Simulation summary

CCHCHCC(C)O on Ir(211) by rev-vdW-DF2 -> shortest bond from adsorbate C to surface Ir 1.96 Å, longest C-C bond length within the adsorbate 1.51 Å, C-H bond length within the adsorbate 1.09 Å, C-O bond length within the adsorbate 1.22 Å